rock salt AlN with Sc on 37.5% of the cation sites, stress-free, one quasi-random Al30Sc18N48 cell / HSE06 on r2SCAN+rVV10 geometries (remark: the same calculation in r2SCAN+rVV10 missed its lab check) / energy relative to the wurtzite phase 83.8 meV per formula unit